| crystal | symmetry | theory | calculated band gap Eg [eV] |
|---|---|---|---|
| WMo2AlN4 | P3m1, trigonal | HISS+SOC | 0.00 |
| AuIrTe2 | R-3m, rhombohedral | vdW-DF3-opt1 | 0.18 |